Simulation summary

amorphous SiO₂ with 4.1×10¹⁴ OH/cm², bis(ethylcyclopentadienyl)ruthenium adsorbed on a full inhibitor layer of butyltrihydroxysilane (bound by Si(nBu)(OH)3 + H* → SiC4H11O2* + H2O; 2.8 per nm²), in-plane cell area 1.45 nm² by transition-state theory on ωB97M-V//r2SCAN+rVV10 (remark: not checked against measurements; one patch of a glass that a learned potential made; the slab has a lower form; with estimated vibrations) → activation energy of non-dissociative desorption at 250 °C (Arrhenius) 0.93 eV, log10 of the molecular desorption rate constant in s⁻¹ at 150 °C 7.1, log10 of the molecular desorption rate constant in s⁻¹ at 250 °C 9.3, log10 of the molecular desorption rate constant in s⁻¹ at 350 °C 10.7
amorphous Si₃N₄ with surface densities of 4.3 NH₂ and 4.3 NH per nm², Co(CO)3(NO) adsorbed, in-plane cell area 1.16 nm² by transition-state theory on HSE06-D3(BJ)//r2SCAN+rVV10 (remark: not checked against measurements; its electronic state is in doubt; one patch of a glass that a learned potential made; the reference surface relaxed to a lower form; the slab has a lower form) → activation energy of non-dissociative desorption at 250 °C (Arrhenius) 0.49 eV, log10 of the molecular desorption rate constant in s⁻¹ at 150 °C 11.0, log10 of the molecular desorption rate constant in s⁻¹ at 250 °C 12.1, log10 of the molecular desorption rate constant in s⁻¹ at 350 °C 12.9
clean tungsten (110) surface, MoCl5 adsorbed on a full inhibitor layer of hexanethiol (bound by HexSH → C6H13S* + ½ H2; 6.1 per nm²), less one molecule per cell,, in-plane cell area 1.48 nm² by transition-state theory on r2SCAN+rVV10 (remark: not checked against measurements; each molecule is taken to wait as the bound ion; it binds more strongly between the inhibitors; the adsorbed precursor is ionized, so this holds only at about one per cell; the reference layer relaxed to a lower form; with estimated vibrations) → activation energy of non-dissociative desorption at 400 °C (Arrhenius) 1.67 eV, log10 of the pre-exponential for desorption of the adsorbed molecule without reaction, in s⁻¹, at 400 °C 16.8, log10 of the molecular desorption rate constant in s⁻¹ at 250 °C 0.8, log10 of the molecular desorption rate constant in s⁻¹ at 400 °C 4.4, log10 of the molecular desorption rate constant in s⁻¹ at 550 °C 6.6
bare (100) face of TiN, bis(ethylcyclopentadienyl)ruthenium adsorbed on a full inhibitor layer of isopropanol (bound by iPrOH → C3H7O* + ½ H2; 5.0 per nm²), less one molecule per cell,, in-plane cell area 1.78 nm² by transition-state theory on optB88-vdW//r2SCAN+rVV10 (remark: not checked against measurements; with estimated vibrations) → activation energy of non-dissociative desorption at 250 °C (Arrhenius) 0.86 eV, log10 of the molecular desorption rate constant in s⁻¹ at 150 °C 7.9, log10 of the molecular desorption rate constant in s⁻¹ at 250 °C 9.9, log10 of the molecular desorption rate constant in s⁻¹ at 350 °C 11.2
amorphous WO₃ slab with a surface OH density of 4.1 per nm², modeling the native oxide on tungsten, tetrakis(dimethylamido)hafnium adsorbed on a full inhibitor layer of bis(dimethylamino)dimethylsilane (bound by SiMe2(NMe2)2 + 2 H* → SiC4H13N* + C2H7N; 2.0 per nm²), less one molecule per cell,, in-plane cell area 1.46 nm² by transition-state theory on r2SCAN+rVV10 (remark: not checked against measurements; one patch of a glass that a learned potential made; with estimated vibrations) → activation energy of non-dissociative desorption at 250 °C (Arrhenius) 0.83 eV, log10 of the pre-exponential for desorption of the adsorbed molecule without reaction, in s⁻¹, at 250 °C 19.1, log10 of the molecular desorption rate constant in s⁻¹ at 150 °C 9.2, log10 of the molecular desorption rate constant in s⁻¹ at 250 °C 11.1, log10 of the molecular desorption rate constant in s⁻¹ at 350 °C 12.3
clean ruthenium (0001) surface, H2O adsorbed on a full inhibitor layer of HCOOH (bound by HCOOH → CHO2* + ½ H2; 7.6 per nm²), in-plane cell area 1.57 nm² by transition-state theory on r2SCAN+rVV10 (remark: this method missed its lab check on layers' densities and losses) → activation energy of non-dissociative desorption at 250 °C (Arrhenius) 0.98 eV, log10 of the pre-exponential for desorption of the adsorbed molecule without reaction, in s⁻¹, at 250 °C 17.4, log10 of the molecular desorption rate constant in s⁻¹ at 150 °C 5.7, log10 of the molecular desorption rate constant in s⁻¹ at 250 °C 7.9, log10 of the molecular desorption rate constant in s⁻¹ at 350 °C 9.4, log10 of the molecular desorption rate constant in s⁻¹ at 450 °C 10.5
a-Al₂O₃ with 7.2 OH groups per nm² after chemisorption of Ru(DMBD)(CO)₃ as Ru(DMBD)(CO)₂* with loss of CO, H2 adsorbed, in-plane cell area 1.11 nm² by transition-state theory on rev-vdW-DF2//r2SCAN+rVV10 (remark: not checked against measurements; one patch of a glass that a learned potential made; the slab has a lower form) → activation energy of non-dissociative desorption at 250 °C (Arrhenius) 0.02 eV, log10 of the molecular desorption rate constant in s⁻¹ at 150 °C 12.3, log10 of the molecular desorption rate constant in s⁻¹ at 250 °C 12.4, log10 of the molecular desorption rate constant in s⁻¹ at 350 °C 12.4, log10 of the molecular desorption rate constant in s⁻¹ at 450 °C 12.4
clean molybdenum (110) surface, iodoethane adsorbed, in-plane cell area 1.12 nm² by transition-state theory on r2SCAN+rVV10 → activation energy of non-dissociative desorption at 250 °C (Arrhenius) 1.48 eV, log10 of the pre-exponential for desorption of the adsorbed molecule without reaction, in s⁻¹, at 250 °C 16.2, log10 of the molecular desorption rate constant in s⁻¹ at 150 °C -1.4, log10 of the molecular desorption rate constant in s⁻¹ at 250 °C 2.0, log10 of the molecular desorption rate constant in s⁻¹ at 350 °C 4.3, log10 of the molecular desorption rate constant in s⁻¹ at 450 °C 5.9
bare Cu(111), iodoethane adsorbed, 0.88 nm² cell by transition-state theory on optB88-vdW//r2SCAN+rVV10 (remark: not checked against measurements) → activation energy of non-dissociative desorption at 250 °C (Arrhenius) 0.61 eV, log10 of the molecular desorption rate constant in s⁻¹ at 150 °C 8.7, log10 of the molecular desorption rate constant in s⁻¹ at 250 °C 10.1, log10 of the molecular desorption rate constant in s⁻¹ at 350 °C 11.1, log10 of the molecular desorption rate constant in s⁻¹ at 450 °C 11.7
hydroxylated hexagonal La₂O₃(0001) (10.0 OH/nm²), butanethiol adsorbed, in-plane cell area 1.20 nm² by transition-state theory on HSE06-D3(BJ)//r2SCAN+rVV10 (remark: not checked against measurements; includes a rearrangement of the surface; the slab has a lower form; the surface has many forms, and lower ones may exist) → activation energy of non-dissociative desorption at 250 °C (Arrhenius) 0.91 eV, log10 of the molecular desorption rate constant in s⁻¹ at 150 °C 6.8, log10 of the molecular desorption rate constant in s⁻¹ at 250 °C 8.9, log10 of the molecular desorption rate constant in s⁻¹ at 350 °C 10.2, log10 of the molecular desorption rate constant in s⁻¹ at 450 °C 11.2
amorphous HfO₂ with 6.7×10¹⁴ OH/cm², HfCl4 adsorbed on a full inhibitor layer of butylphosphonic acid (bound by BuPO3H2 + OH* → PC4H10O3* + H2O; 3.3 per nm²), less one molecule per cell,, in-plane cell area 1.19 nm² by transition-state theory on r2SCAN+rVV10 (remark: not checked against measurements; one patch of a glass that a learned potential made; with estimated vibrations) → activation energy of non-dissociative desorption at 250 °C (Arrhenius) 1.82 eV, log10 of the pre-exponential for desorption of the adsorbed molecule without reaction, in s⁻¹, at 250 °C 18.2, log10 of the molecular desorption rate constant in s⁻¹ at 150 °C -3.5, log10 of the molecular desorption rate constant in s⁻¹ at 250 °C 0.6, log10 of the molecular desorption rate constant in s⁻¹ at 350 °C 3.5
amorphous TiO₂ with 4.1×10¹⁴ OH/cm², tricarbonyl(trimethylenemethane)ruthenium adsorbed on a full inhibitor layer of trimethoxy(propyl)silane (bound by Si(nPr)(OMe)3 + H* → SiC5H13O2* + CH4O; 2.0 per nm²), in-plane cell area 1.46 nm² by transition-state theory on ωB97M-V//r2SCAN+rVV10 (remark: not checked against measurements; one patch of a glass that a learned potential made; with estimated vibrations) → activation energy of non-dissociative desorption at 250 °C (Arrhenius) 0.61 eV, log10 of the molecular desorption rate constant in s⁻¹ at 150 °C 10.3, log10 of the molecular desorption rate constant in s⁻¹ at 250 °C 11.7, log10 of the molecular desorption rate constant in s⁻¹ at 350 °C 12.6